Simulation summary

gas-phase reaction AlMeCl2(AsH3) → AlMeCl2 + AsH3
functional: PBE0-D3(BJ)
r(Al-As), leaving ligand, reactant geometry: 2.631 Å
Σ(Wiberg-Mayer bond orders) to the leaving ligand: 0.47
relaxed force constant of the bond that breaks: 49 N/m
q_Bader(leaving ligand) in the reactant: 0.05 e
ΔE_elec for dissociation into unrelaxed fragments: 82 kJ mol⁻¹